DFT results

Formula; Symmetry; System; Theory; Remark; Specific surface energy [J/m^2]
cubic Rb₃AsS₄; I4̄3m; (110) surface; r²SCAN; may be polar; 0.61
Y4Mg3Tl; R-3m; (01-18) surface; r²SCAN; -; 1.03
orthorhombic Cd₅Au₂Ca; Immm; (112) surface; r²SCAN; -; 0.69
cubic OsReTa₂; Fm3̄m; (111) surface; r²SCAN; -; 3.31
CaRh5P3; Cmcm; (021) surface; r²SCAN; -; 1.53
LiNbO3-type ULiO₃; -; (101̄4) surface; r²SCAN; may be polar; 1.01
rhombohedral Zn₇Hf₆; R3̄m; (011̄5) surface; r²SCAN; -; 1.93
Al2CTe; I-42d; (110) surface; r²SCAN; -; 1.15
hexagonal BaNaAs; P6̄2m; (101̄0) surface; r²SCAN; -; 0.63
AgAsO3; R-3; (11-26) surface; r²SCAN; -; 0.53
trigonal GaZnGdGe₂; P3m1; (101̄1) surface; r²SCAN; -; 0.66
Y2SeS; R3m; (01-18) surface; r²SCAN; -; 0.97
monoclinic CoMnSi₂; P2₁; (120) surface; r²SCAN; -; 1.87
LiCaAs; Pnma; (210) surface; r2SCAN+rVV10; -; 0.92
monoclinic Cu₄Lu₄Rb₂S₉; C2/m; (101) surface; r²SCAN; -; 0.59
monoclinic Ag₂B₂TeSe₃; C2; (111̄) surface; r²SCAN; -; 0.21
monoclinic C₂F₆; C2/m; (110) surface; r2SCAN+D4; -; 0.06
monoclinic Mo₂Nb₆Hf; C2/m; (203̄) surface; r²SCAN; -; 2.48
tetragonal Ru₄V₃Si; P4/mmm; (102) surface; r²SCAN; -; 2.69
tetragonal Mo₃B₂; P4/mbm; (110) surface; r²SCAN; -; 3.20
Y₂Si₃O₃N₄ melilite; -; (001) surface; r²SCAN; -; 1.88
trigonal Fe₇Mn₂; P3̄m1; (101̄0) surface; r²SCAN; -; 2.22
ThCr2Si2-type Co₂ScSi₂; -; (103) surface, spin-unpolarized; r²SCAN; -; 2.06
monoclinic MgSiAsP; Cc; (111̄) surface; r2SCAN+rVV10; -; 1.03